{"formula": "molybdenum (Mo)", "sg": "#229", "case": "freestanding 1.37 nm thick membrane with (111) surface orientation, made, 15 monolayers", "xc": "RPBE on rescaled r2SCAN geometries", "remark": "this method missed its lab check on elements' work functions", "electron work function [eV]": 3.85}